{"compound": "ordered Sc0.625Al0.375N", "space_group": "P-4", "system": "neutral vacant nitrogen site (next to 2 Al and 2 Sc), calculated in a cell of 32 atoms", "method": "r²SCAN+D3(BJ)", "net spin magnetic moment per cell [μ_B]": 1, "largest on-site spin moment [μ_B]": 0.087}